monoclinic ordered W0.5Mo0.5O3 [#6], [100]–[010] shear strain: +2.25%
functional: rev-vdW-DF2
calculated energy gap: 1.36 eV

hexagonal WCu5 [#182], under an applied pressure of 3 GPa
functional: LAK
calculated energy gap: 0.00 eV